According to DFT (PBEsol), Fe2WCSn (P4/mmm, #123) has a lowest optical phonon frequency at Γ (imaginary shown as negative) of 66.23 cm⁻¹.

According to DFT (PBEsol), TiIr2 (Cmmm) has a lowest optical phonon frequency at Γ (imaginary shown as negative) of 93.07 cm⁻¹.